{"compound": "Ca2Sb (100)", "space_group": "I4/mmm", "system": "film thickness 4.7 Å", "method": "DFT-PBEsol", "surface energy σ [J m⁻²]": 0.56}